Calculated properties

LiAl<sub>2</sub>BiO<sub>6</sub> in R3 / r2SCAN / ε<sub>s</sub>: 12.4
MgLiAgTiSe<sub>4</sub> in I-4 / PBEsol / ε<sub>s</sub>: 10.7